Computed values

| Compound | Case | Theory | Remark | Computed band gap [eV] |
|---|---|---|---|---|
| HfSTe | atomically thin sheet, +1.5% in-plane biaxial strain | PBEsol | doubtful: the gap is so narrow that the bands may be crossed or inverted | 0.11 |